ScPtAu2 [P4mm] | DFT-r2SCAN | field gradient Vzz (Pt): -14.7 ×10²¹ V/m² | field gradient's asymmetry (Pt): 0.00
Zn₂VN₃ [Cmc2₁], Ni substituting for Zn | r2SCAN with HSE06 band edges (remark: further charges may be stable) | transition level below conduction band (0/-1): 0.22 eV
Y2MnFe [R3m] | r2SCAN+SOC | magnetic anisotropy constant: 0.051 MJ/m³ | magnetic anisotropy energy: 0.015 meV per magnetic atom
VTeS₂ [P2/m] | DFT-r2SCAN | Curie Weiss temperature: 151 K
LaMgB₃O₇ [Cmme], conduction electrons | HSE06+SOC | highest power factor over relaxation time (300 K): 17 ×10¹⁰ W/(m K² s) | highest power factor over relaxation time (600 K): 36 ×10¹⁰ W/(m K² s) | highest power factor over relaxation time (900 K): 48 ×10¹⁰ W/(m K² s)
TaNbAuZn [Cmm2], Au-197 Moessbauer spectrometry | DFT-r2SCAN | quadrupole splitting (Au): 0.68 mm/s | field gradient Vzz (Au): 5.95 ×10²¹ V/m² | field gradient's asymmetry (Au): 0.72
AgPbMn₂Cl₈ [P1̄] | DFT-r2SCAN | spin wave stiffness: 152 meV Å² | exchange stiffness: 1.9 pJ/m
Zr₄AuGa₃ [Pmm2], Au-197 Moessbauer spectrometry | DFT-r2SCAN | quadrupole splitting (Au): -1.51 mm/s | field gradient Vzz (Au): -14.1 ×10²¹ V/m² | field gradient's asymmetry (Au): 0.23
C15 MgCu₂ | DFT-PBE | elastic constant C33: 132 GPa | elastic constant C44: 45.9 GPa | elastic constant C66: 45.9 GPa; vs observed: C44 42.3 GPa
Zn₄P₆ON₁₂ [I4̄3m], at 300 K | DFT-r2SCAN | lattice thermal conductivity: 29 W/(m K) | lattice thermal conductivity in 100 nm grains: 8.7 W/(m K) | lattice thermal diffusivity: 13 mm²/s
CrNiPt₂ [P4/mmm] | r2SCAN+SOC | orbital moments (spins along c, Ni): 0.022 μB | orbital moments (spins along a, Ni): 0.006 μB
CaV₂Ir₂ [I4/mmm] | DFT-r2SCAN | field gradient Vzz (Ir): -25.6 ×10²¹ V/m² | field gradient's asymmetry (Ir): 0.00 | quadrupole coupling size (Ir): 504 MHz | highest NQR line (Ir): 252 MHz
MgMnFeO₄ [P4₁22] | DFT-r2SCAN | Curie temperature: 93 K | mean field temperature: 188 K | Curie Weiss temperature: -229 K | magnon bandwidth: 27 meV | spin wave stiffness: 256 meV Å² | exchange stiffness: 1.4 pJ/m
MgIr3B2 [P6/mmm] | DFT-r2SCAN | field gradient Vzz (Ir): 12.6 ×10²¹ V/m² | field gradient's asymmetry (Ir): 0.39
CaS3O10 [P21/c], electrons | HSE06+SOC | Seebeck coefficient at 600 K (doping 1e+21 per cm³): -31 μV/K
BaAsS₂ [P2₁/c] | HSE06+SOC | undoped Seebeck coefficient with scattering by density of states (900 K): -790 μV/K